Calculated properties

SnCaF₆ (Fm3̄m, #225) / MS1 / formation energy -3.07 eV atom⁻¹